Computed values

HSE run on CrRu2Sn [R-3m] (remark: doubtful) finished: calculated Eg = 0.3 eV
r²SCAN run on LaTa2Ge2 [I4/mmm, no. 139] finished: ΔEf = -0.6 eV/atom
MACE-MPA-0 (machine-learned potential) run on AlB6N4P3 [R3m, no. 160], (0001) biaxial strain, ε∥ = +3%, ε⊥ = 0 finished: lowest zone-center optical phonon frequency (negative if imaginary) = 81.06 cm-1
MACE-MPA-0 (machine-learned potential) run on Y4PAsBiSb [P2/m] finished: ΔEf = -1.3 eV/atom
GGA-PBEsol run on NaRhGa [P4/nmm] finished: B0 = 36 GPa
GGA-PBEsol run on Mg4IrPtIn2 [P-6m2, no. 187] finished: ΔEf = -0.4 eV/atom
GGA-PBEsol run on La3Y3Au4Zn2 [I4/mmm] finished: B0 = 74 GPa
r²SCAN run on CaBi2ZrO6 [R3, no. 146], under 1.5 GPa finished: atomic volume = 15 Å³ per atom
GGA-PBEsol run on KCaBiI6 [P312] finished: ΔEf = -1.3 eV/atom
r²SCAN run on K2NiF4-type C2S [I4/mmm, no. 139], (100) biaxial strain, ε∥ = +2%, ε⊥ = 0 finished: average nearest-neighbor distance ⟨dNN⟩ = 1.972 Å, d_min(Si–first shell) = 1.783 Å, distance from Si to its farthest first-shell neighbor = 1.823 Å
r2SCAN+rVV10+SOC run on PtPd2Cd [Cmmm, no. 65] finished: density of states within about 0.4 eV of the Fermi energy = 0.779 states/eV per atom
HISS run on SbSe2S3F [P1, no. 1] finished: calculated lowest direct bandgap = 1.860 eV